Calculated properties

binary-encounter-Bethe (BEB) theory on G0W0 levels//ωB97X-D3(BJ) predicts that gaseous SiHBr2I (name: dibromoiodosilane) (remark: not checked against measurements) has a total electron-impact ionization cross section at 12 eV of 1.01 Å², a total electron-impact ionization cross section at 15 eV of 3.98 Å², a total electron-impact ionization cross section at 20 eV of 8.50 Å², a total electron-impact ionization cross section at 30 eV of 13.9 Å², a total electron-impact ionization cross section at 50 eV of 17.1 Å² and a total electron-impact ionization cross section at 70 eV of 17.0 Å².

binary-encounter-Bethe (BEB) theory on G0W0 levels//ωB97X-D3(BJ) gives gaseous InHMeCl (name: chlorohydrido(methyl)indium) (remark: not checked against measurements) a total electron-impact ionization cross section at 12 eV of 0.458 Å², a total electron-impact ionization cross section at 15 eV of 1.97 Å², a total electron-impact ionization cross section at 20 eV of 4.71 Å², a total electron-impact ionization cross section at 30 eV of 8.22 Å², a total electron-impact ionization cross section at 50 eV of 11.0 Å² and a total electron-impact ionization cross section at 70 eV of 11.5 Å².

binary-encounter-Bethe (BEB) theory on G0W0 levels//ωB97X-D3(BJ) gives gaseous NiCl2(NMe3) (name: dichloro(trimethylamine)nickel) (remark: not checked against measurements) a total electron-impact ionization cross section at 12 eV of 0.641 Å², a total electron-impact ionization cross section at 15 eV of 2.68 Å², a total electron-impact ionization cross section at 20 eV of 6.88 Å², a total electron-impact ionization cross section at 30 eV of 13.3 Å², a total electron-impact ionization cross section at 50 eV of 18.9 Å² and a total electron-impact ionization cross section at 70 eV of 20.4 Å².

binary-encounter-Bethe (BEB) theory on G0W0 levels//ωB97X-D3(BJ) predicts that gaseous Ge(SiMe3)Cl3 (name: trichloro(trimethylsilyl)germane) (remark: not checked against measurements) has a total electron-impact ionization cross section at 12 eV of 0.482 Å², a total electron-impact ionization cross section at 15 eV of 3.55 Å², a total electron-impact ionization cross section at 20 eV of 10.1 Å², a total electron-impact ionization cross section at 30 eV of 18.9 Å², a total electron-impact ionization cross section at 50 eV of 25.4 Å² and a total electron-impact ionization cross section at 70 eV of 26.3 Å².

binary-encounter-Bethe (BEB) theory on G0W0 levels//ωB97X-D3(BJ) gives gaseous Y(NCO)3 (name: tris(isocyanato)yttrium) (remark: not checked against measurements) a total electron-impact ionization cross section at 12 eV of 0.380 Å², a total electron-impact ionization cross section at 15 eV of 1.78 Å², a total electron-impact ionization cross section at 20 eV of 5.23 Å², a total electron-impact ionization cross section at 30 eV of 10.6 Å², a total electron-impact ionization cross section at 50 eV of 15.9 Å² and a total electron-impact ionization cross section at 70 eV of 17.6 Å².

binary-encounter-Bethe (BEB) theory on G0W0 levels//ωB97X-D3(BJ) predicts that gaseous InMe2(CF3) (name: dimethyl(trifluoromethyl)indium) (remark: not checked against measurements) has a total electron-impact ionization cross section at 12 eV of 0.411 Å², a total electron-impact ionization cross section at 15 eV of 1.31 Å², a total electron-impact ionization cross section at 20 eV of 4.20 Å², a total electron-impact ionization cross section at 30 eV of 9.02 Å², a total electron-impact ionization cross section at 50 eV of 13.7 Å² and a total electron-impact ionization cross section at 70 eV of 15.3 Å².

binary-encounter-Bethe (BEB) theory on G0W0 levels//ωB97X-D3(BJ) predicts that gaseous SnBr4 (name: tin tetrabromide) (remark: not checked against measurements) has a total electron-impact ionization cross section at 12 eV of 0.625 Å², a total electron-impact ionization cross section at 15 eV of 4.15 Å², a total electron-impact ionization cross section at 20 eV of 9.53 Å², a total electron-impact ionization cross section at 30 eV of 15.8 Å², a total electron-impact ionization cross section at 50 eV of 19.9 Å² and a total electron-impact ionization cross section at 70 eV of 20.0 Å².

binary-encounter-Bethe (BEB) theory on G0W0 levels//ωB97X-D3(BJ) predicts that gaseous CH3OO (name: methylperoxyl radical) (remark: not checked against measurements) has a total electron-impact ionization cross section at 12 eV of 0.0776 Å², a total electron-impact ionization cross section at 15 eV of 0.400 Å², a total electron-impact ionization cross section at 20 eV of 1.42 Å², a total electron-impact ionization cross section at 30 eV of 3.34 Å², a total electron-impact ionization cross section at 50 eV of 5.27 Å² and a total electron-impact ionization cross section at 70 eV of 5.92 Å².